DFT results

a-In-Zn-O (cation ratio In:Zn = 2:1), O atom (bonded to 2 In and 1 Zn at 1.94 to 2.31 Å), defect-free, quenched sample 3 | r²SCAN (remark: such values missed their lab check; a learned potential made the glass) | ¹⁷O C_Q 4.90 MHz | electric-field-gradient (EFG) asymmetry η 0.37
amorphous oxide with a metal composition of In:Ga:Zn = 1:4:1, O atom (bonded to 2 In and 2 Ga at 1.89 to 2.47 Å), defect-free, quenched sample 4 | r²SCAN (remark: such values missed their lab check; a learned potential made the glass) | ¹⁷O C_Q 1.78 MHz | electric-field-gradient (EFG) asymmetry η 0.41
a-In-Ga-O (cation ratio In:Ga = 3:1), O atom (bonded to 2 In and 2 Ga at 1.93 to 2.47 Å), defect-free, quenched sample 7 | r²SCAN (remark: such values missed their lab check; a learned potential made the glass) | ¹⁷O C_Q -2.41 MHz | electric-field-gradient (EFG) asymmetry η 0.86
amorphous oxide with a metal composition of In:Ga:Zn = 5:1:6, O atom (bonded to 1 In, 1 Ga and 2 Zn; to 1 In, 1 Ga and 1 Zn without the defect; 3.66 Å from the defect) at an O vacancy holding one H (charge +1; as H on metal; the missing O was bonded to 2 In and 2 Zn; nearest metals Zn at 2.0 Å, In at 2.1 Å, In at 2.1 Å, Ga at 3.7 Å and Ga at 3.7 Å) | HSE06 on r2SCAN geometries (remark: such values missed their lab check; a learned potential made the glass; includes a lasting rearrangement of the glass) | ¹⁷O C_Q 2.80 MHz
amorphous oxide with a metal composition of In:Ga:Zn = 1:3:6, O atom (bonded to 1 In and 2 Zn; 2.91 Å from the defect) at an O vacancy with one H 2.9 Å away (charge -1; as H on metal; the missing O was bonded to 1 Ga and 3 Zn; the metals nearest to the vacant site are Zn at 1.7 Å, Ga at 1.7 Å, Zn at 1.7 Å, Zn at 2.6 Å and Zn at 2.9 Å) | HSE06 on r2SCAN geometries (remark: such values missed their lab check; a learned potential made the glass; metals trap two of the electrons, and in HSE06 such forms are almost never as stable as charge +1) | ¹⁷O C_Q 5.12 MHz
amorphous oxide with a metal composition of In:Ga:Zn = 2:3:1, O atom (bonded to 3 In and 1 Ga; 2.53 Å from the defect) at an O vacancy with one H 5.5 Å away (charge +1; as H on metal; the missing O was bonded to 1 In and 2 Ga; the metals nearest to the vacant site are Ga at 1.8 Å, Ga at 2.1 Å, In at 2.3 Å, Ga at 2.8 Å and Ga at 3.3 Å) | LAK on r2SCAN geometries (remark: such values missed their lab check; a learned potential made the glass) | ¹⁷O C_Q 2.60 MHz
amorphous In-Zn oxide (In:Zn = 1:5), O atom (bonded to 2 In and 2 Zn; 2.97 Å from the defect) at an O vacancy holding two H (charge +2; as one H on metal and a hydroxyl; the missing O was bonded to 4 Zn; nearest metals Zn at 1.7 Å, Zn at 2.0 Å, Zn at 2.2 Å, Zn at 2.6 Å and In at 3.1 Å) | HSE06 on r2SCAN geometries (remark: such values missed their lab check; a learned potential made the glass; includes a lasting rearrangement of the glass) | ¹⁷O C_Q 2.52 MHz
a-Ga-Zn-O (cation ratio Ga:Zn = 1:2), O atom (bonded to 3 Ga at 1.87 to 1.91 Å), defect-free, quenched sample 3 | HSE06 on r2SCAN geometries (remark: such values missed their lab check; a learned potential made the glass) | ¹⁷O C_Q 6.12 MHz
a-In-Ga-O (cation ratio In:Ga = 1:2), O atom (bonded to 1 In and 2 Ga; 2.50 Å from the defect) at an O vacancy (charge +2; the missing O was bonded to 3 Ga; nearest metals Ga at 1.8 Å, Ga at 2.1 Å, Ga at 2.8 Å, In at 3.1 Å and Ga at 3.5 Å) | LAK on r2SCAN geometries (remark: such values missed their lab check; a learned potential made the glass) | ¹⁷O C_Q 3.47 MHz
a-Ga-Zn-O (cation ratio Ga:Zn = 1:1), O atom (bonded to 2 Ga and 1 Zn; 2.98 Å from the defect) at an O vacancy holding two H (charge +2; as one H on metal and a hydroxyl; the missing O was bonded to 2 Ga and 1 Zn; nearest metals Ga at 1.9 Å, Ga at 1.9 Å, Ga at 3.5 Å, Zn at 3.8 Å and Ga at 3.8 Å) | HSE06 on r2SCAN geometries (remark: such values missed their lab check; a learned potential made the glass; includes a lasting rearrangement of the glass) | ¹⁷O C_Q 4.54 MHz
In$_{2}$O$_{3}$ with an amorphous structure, O atom (bonded to 4 In at 2.18 to 2.28 Å) (the higher in coupling of 2 such), defect-free, quenched sample 5 | r²SCAN (remark: such values missed their lab check; a learned potential made the glass; the sign means little, as η is near 1) | ¹⁷O C_Q 2.45 MHz | electric-field-gradient (EFG) asymmetry η 0.99
amorphous In-Ga-Zn oxide (In:Ga:Zn = 1:3:2), O atom (bonded to 2 Ga and 1 Zn at 1.81 to 2.01 Å), defect-free, quenched sample 6 | r²SCAN (remark: such values missed their lab check; a learned potential made the glass) | ¹⁷O C_Q 6.20 MHz | electric-field-gradient (EFG) asymmetry η 0.50